Calculations on Ge5SiC2 (R3m) with SG4 yield a formation energy of 0.50 eV/atom.